r2SCAN with semicore states predicts that a Ga atom (bonded to 4 O at 1.81 to 1.89 Å) in low-density amorphous structure of InGaZnO$_4$ at 4.75 grams per cubic centimetre (pristine, quenched model 1) (remark: such values missed their lab check; a learned potential made the glass) has a C_Q(⁷¹Ga) of -16.7 MHz.